First-principles data

With r²SCAN+rVV10, we obtain for Cs5TaS4Br2 (Amm2) a nearest neighbours (Ta–S) of 2.27 Å, a nearest neighbours (Cs–S) of 3.38 Å and a nearest neighbours (Cs–Br) of 3.51 Å.
With r2SCAN meta-GGA, we obtain for rhombohedral AuSc2Se (R-3m, No. 166) an interband ε2 (0.5 eV) of 27, an interband ε2 (0.75 eV) of 24, an interband ε2 (1 eV) of 26, an interband ε2 (1.25 eV) of 19, an interband ε2 (1.5 eV) of 14 and an interband ε2 (2 eV) of 16.
With r2SCAN meta-GGA, we obtain for Mn6Ni16Si7 G-phase a mean Bader basin volume (Mn) of 11.9 Å³, a mean Bader basin volume (Ni) of 11.8 Å³ and a mean Bader basin volume (Si) of 10.9 Å³.
Calculations on MgHfNiZn (F-43m) with r2SCAN meta-GGA (remark: metallic, and in good metals electrons carry most of the heat) yield an electronic thermal conductivity by Wiedemann Franz at 300 K of 27 W/(m K), a bulk over shear modulus of 2.13, a longitudinal sound speed of 4.67 km/s, a transverse sound speed of 2.51 km/s, a mean sound speed of 2.80 km/s, a Debye temperature of 333 K and a minimum lattice thermal conductivity of 0.86 W/(m K).
Calculations on monoclinic FeNi2Te6 (C2/m, No. 12) with r²SCAN+rVV10 yield a volume of 23 Å³ per atom.
Calculations on orthorhombic Fe2Sn (Pnma, No. 62) with r2SCAN meta-GGA yield a states at Fermi level with spin-orbit coupling of 0.73 per eV per atom.
With r2SCAN meta-GGA, we obtain for monoclinic La5Rh2 (C2/c, No. 15) a formation energy of -0.5 eV per atom.
Calculations on tetragonal Au8Zn (I4/mmm, No. 139) with r2SCAN meta-GGA yield a plasma frequency of 7.62 eV, a rms Fermi velocity of 11.4 ×10⁵ m/s, a resistivity times mean free path of 10.2 ×10⁻¹⁶ Ω m², a lowest plasma frequency of 7.55 eV, a highest plasma frequency of 7.65 eV and a resistivity times mean free path along best axis of 10.1 ×10⁻¹⁶ Ω m².
With r²SCAN+rVV10, we obtain for triclinic C8H5N5 (P-1, No. 2) a mean Bader basin volume (C) of 8.8 Å³, a mean Bader basin volume (H) of 5.5 Å³ and a mean Bader basin volume (N) of 19.0 Å³.
With r2SCAN meta-GGA, we obtain for monoclinic Pt2Zn3Zr2 (C2/m, No. 12) a mean Bader charge (Zr) of 1.70 e, a mean Bader charge (Pt) of -1.70 e and a mean Bader charge (Zn) of 0.00 e.
Calculations on tetragonal Na2O12P4Pb (P4/nbm, No. 125) with r2SCAN meta-GGA yield a mean Bader charge (Na) of 0.91 e, a mean Bader charge (Pb) of 1.60 e, a mean Bader charge (P) of 3.85 e and a mean Bader charge (O) of -1.57 e.
Calculations on triclinic C20H14MnO10 (P-1, No. 2) with r²SCAN+rVV10 yield a field gradient Vzz (Mn) of 4.96 ×10²¹ V/m², a field gradient's asymmetry (Mn) of 0.72, a quadrupole coupling size (Mn) of 39.6 MHz and a highest NQR line (Mn) of 11.0 MHz.
Calculations on LaRuP (P213) with r2SCAN meta-GGA yield a mean Bader basin volume (La) of 21.9 Å³, a mean Bader basin volume (Ru) of 21.0 Å³ and a mean Bader basin volume (P) of 19.3 Å³.
Calculations on tetragonal Bi2CaGa (P4/nmm, No. 129) with r²SCAN+rVV10 yield an interband ε2 (3 eV) of 19 and an interband ε2 (5 eV) of 6.3.
Calculations on orthorhombic IK4P (Pnma, No. 62) with r²SCAN+rVV10 yield a formation energy of -0.8 eV per atom.
Calculations on monoclinic Bi5S7 (C2/m, No. 12) with r²SCAN+rVV10 yield an electrons per atom (filled shells, Bi 6s) of 2.0, a band centre from the Fermi level (filled shells, Bi 6s) of -11.54 eV, an electrons per atom (filled shells, Bi 6p) of 2.2, an electrons per atom (filled shells, S 3p) of 4.7 and a band centre from the Fermi level (filled shells, S 3p) of -3.92 eV.
With r²SCAN+rVV10, we obtain for orthorhombic AsBaSb (Amm2, No. 38) a states at the Fermi level of 0.28 per eV per atom.
With r2SCAN meta-GGA, we obtain for rhombohedral Al3CrTa2 (R-3m, No. 166) a states at the Fermi level per eV per atom of its element (Ta 5d) of 0.70, a states at the Fermi level per eV per atom of its element (Cr 3d) of 1.01 and a states at the Fermi level per eV per atom of its element (Al 3p) of 0.11.
Calculations on tetragonal MoRhV (P4/nmm, No. 129) with r2SCAN meta-GGA yield an elastic constant (C11) of 360 GPa, an elastic constant (C12) of 195 GPa, an elastic constant (C13) of 180 GPa, an elastic constant (C33) of 303 GPa, an elastic constant (C44) of 89.6 GPa and an elastic constant (C66) of 118 GPa.
With r2SCAN meta-GGA, we obtain for orthorhombic CrS3Y (Pnma, No. 62) a magnetisation of 0.37 T.
Calculations on monoclinic Bi2CaO4 (C2/c, No. 15) with r2SCAN meta-GGA yield an elastic constant (C44) of 24.0 GPa, an elastic constant (C55) of 28.9 GPa, an elastic constant (C66) of 22.3 GPa, an elastic constant (C15) of 11.1 GPa, an elastic constant (C25) of -0.8 GPa and an elastic constant (C35) of 14.8 GPa.
With r2SCAN meta-GGA, we obtain for Sr2MnRh3Ge4 (P-4m2) a log moment slope with log volume of 0.51 and a hydrostatic bulk modulus of 97.2 GPa.
With r2SCAN meta-GGA, we obtain for orthorhombic SrCm2O4 (Cmcm, No. 63) a distance to the next valence band of its spin of 0.00 eV.
With r2SCAN meta-GGA, we obtain for tetragonal Cu2Pd9V (P4/mmm, No. 123) a volume of 14 Å³ per atom.
With r2SCAN meta-GGA, we obtain for trigonal CuGa2MgPd2 (P-3m1, No. 164) an interband ε2 (0.5 eV) of 39, an interband ε2 (0.75 eV) of 24, an interband ε2 (1 eV) of 8.4, an interband ε2 (1.25 eV) of 4.1, an interband ε2 (1.5 eV) of 2.8 and an interband ε2 (2 eV) of 7.0.
With r²SCAN+rVV10, we obtain for Ba2AgAuP2 (P-6m2) a bulk modulus of 63 GPa.
With r2SCAN meta-GGA, we obtain for monoclinic Ge4Sc2Ta3 (P2_1/c, No. 14) an electrons per atom (filled shells, Sc 3d) of 1.9, a band centre from the Fermi level (filled shells, Sc 3d) of -1.96 eV, an electrons per atom (filled shells, Ta 5d) of 4.2, a band centre from the Fermi level (filled shells, Ta 5d) of -2.43 eV, an electrons per atom (filled shells, Ge 4s) of 1.3 and a band centre from the Fermi level (filled shells, Ge 4s) of -9.44 eV.
With r2SCAN meta-GGA, we obtain for monoclinic Cs2F6Rb3Tl (C2/m, No. 12) a mean Bader basin volume (Cs) of 34.4 Å³, a mean Bader basin volume (Rb) of 26.5 Å³, a mean Bader basin volume (Tl) of 30.9 Å³ and a mean Bader basin volume (F) of 17.7 Å³.
Calculations on hexagonal AcN3Zn3 (P6_3/m, No. 176) with r²SCAN shifted to the HSE06 gap yield a refractive index at 589 nm (across c) of 2.61 and a refractive index at 589 nm (along c) of 2.64.
Calculations on monoclinic AgAu2Zn2 (C2/m, No. 12) with r2SCAN meta-GGA yield a states at the Fermi level per eV per atom of its element (Ag 4d) of 0.033, a states at the Fermi level per eV per atom of its element (Au 5d) of 0.054 and a states at the Fermi level per eV per atom of its element (Zn 3d) of 0.005.
With r²SCAN+U shifted to the HSE06 gap, we obtain for triclinic Cr3O14P4 (P-1, No. 2) a refractive index at 589 nm (at 35° from c) of 1.77, a refractive index at 589 nm (at 46° from a) of 1.77 and a refractive index at 589 nm (at 34° from b) of 1.80.
With r²SCAN+rVV10 shifted to the HSE06 gap, we obtain for cubic Br6PbRb2 (Fm-3m, No. 225) a direct absorption at 589 nm of 8.5 per μm and an efficiency of an ideal solar cell 0.5 μm thick by direct absorption of 19.6 %.